DFT results

Compound  Symmetry  Case  Functional  Vacuum work function [eV]
RuSeTe (1 0 0) surface  Pmn2₁  3.9 Å film  DFT-PBE  4.8
PdSi₂SrZn (1 0 0) surface  I-4m2  4.3 Å film  DFT (LDA)  3.4